First-principles data

Task: estimate the r2SCAN+U, at the ground state's structure result for Sr3PO4N (No. 9).
Answer: estimated energy gap from the Eu²⁺ 5d level to the bottom of the conduction band 0.89 eV

Task: estimate the DFT (r2SCAN) result for Ta4Ni2C (No. 227).
Answer: magnetization M 0.00 μB per atom

Task: estimate the r2SCAN result for a solid solution of 40 mol% MoS2 in MoSe2, Ta-doped at a level of 10^20.7 cm⁻³, grown under hydrogen (10^−4 bar, 1100 °C, anion share 0.3) and thermally annealed at 675 °C (remark: hydrogen from H2 or its compound with the anion, whichever gives it the lower chemical potential).
Answer: log₁₀(p/cm⁻³) 20.70, log₁₀ of the solubility C_sol in cm⁻³ 20.95 and μ − μ_sat -0.180 eV

Task: estimate the r2SCAN result for WSe2 grown at 1025 °C (anion share 0.12) with As at a doping level of 10^17.5 cm⁻³ (remark: in holes, at the solubility limit).
Answer: log₁₀(doping limit/cm⁻³) 20.10